{"formula": "bulk diffusion of Ir in fcc Rh", "xc": "RPBE", "remark": "the same calculation in r2SCAN missed its lab check", "activation energy including any defect formation [eV]": 3.78}
{"formula": "oxygen impurity diffusion along the Σ7 [1̄11](321) STGB of FCC iridium", "xc": "DFT-PBEsol", "remark": "the same calculation in r2SCAN missed its lab check", "activation energy including any defect formation (along [-111]) [eV]": 0.99, "activation energy including any defect formation (along [1-45]) [eV]": 1.55, "activation energy in the easiest direction minus the bulk's [eV]": -1.66, "activation energy in the easiest direction minus the bulk's, plus the segregation energy [eV]": -2.98}